Q: What does HISS give for the Si vacancy near the interface of a SiO2 layer on 4H-SiC(11-20) (4H-SiC side of interface 1, 0.7 Å deep, C_3O_1 site) (remark: one site in one model; a metastable level in HSE06; the defect moves or rebonds away from this site; includes a wider rearrangement of the stack; its rebonding leaves an atom further out short of a bond; the same calculation in HSE06 missed its lab check)?
A: The 0/-1 CTL referenced to the 4H-SiC VBM is 3.07 eV and the -1/-2 CTL referenced to the 4H-SiC VBM is 3.59 eV.